Simulation summary

formula	system	functional	remark	result
reaction Ru(CH2CHCH2)2(cod)* → Ru(CH2CHCH2)2* + cod* on Ru(0001) precovered with 7.5 CO per nm²	1.59 nm² cell, cod: 1,5-cyclooctadiene	RPBE//rev-vdW-DF2	only an estimate, as no saddle converged; the reactant is unbound in this method, so this means little	activation barrier from the adsorbed reactant 2.94 eV
reaction Ir(C2H4)2(acac)* → Ir(C2H4)2* + acac* on Ir(111) precovered with 7.4 O per nm²	1.61 nm² cell, acac: acetylacetonate	r²SCAN+rVV10//rev-vdW-DF2	the same calculation in rev-vdW-DF2 missed its lab check on clean surfaces' barriers	activation barrier from the adsorbed reactant 1.10 eV; energy of the transition state relative to the gas-phase reactant -1.20 eV; energy of the transition state less that on the clean surface, both relative to the gas 1.39 eV
scission of surface-bound RhCl(CO) into surface-bound RhCl and CO on Rh(211) predosed with O to 15.0 atoms/nm²	1.07 nm² cell	optB88-vdW//rev-vdW-DF2	the same calculation in rev-vdW-DF2 missed its lab check on clean surfaces' barriers; the surface itself rearranges; the layer rearranges into a higher form than its reference, and a lower one may exist; the search may have missed a lower arrangement of the layer	activation barrier from the adsorbed reactant 2.22 eV
surface reaction HCHO_ads → HCO_ads + H_ads on Mo(110) with 3.6 × 10¹⁴ cm⁻² of preadsorbed PF₃	1.12 nm² cell	RPBE//rev-vdW-DF2	-	activation barrier from the adsorbed reactant 0.32 eV; reverse activation barrier from the separately adsorbed products 0.77 eV; energy of the transition state less that on the clean surface, both relative to the gas -0.12 eV